DFT results

Compound, Space group, System, Functional, Remark, Binding-energy shift of the Se 3d photoemission peak from its position in the defect-free material [eV]
zinc-blende ZnSe, F-43m, "arsenic substitutional on selenium, charge -1, atom: Se with 4 Zn at 2.43 to 2.49 Å, 4.0 Å from the defect", HSE06 ΔSCF on r2SCAN geometries, "such values missed their lab check, which had only other elements", -0.41